MoKTe2 (P-1) / HSE / calculated VBM–CBM gap: 1.1 eV
Hf$_{2}$ZrNbWC$_{5}$ (P6$_{3}$mc, No. 186) / r²SCAN / K$_{0}$: 285 GPa